When t-Pb$_{0.667}$Ca$_{0.333}$TiO$_{3}$, 180° domain wall, (100) wall plane (single random configuration of 180 sites) is calculated with HSE06 on r2SCAN+rVV10 geometries (remark: not checked against measurements; the walls aren't all flat; may not be converged with the cell's length), the mean domain-wall motion barrier (rigid planar wall, one step) is 176 mJ/m².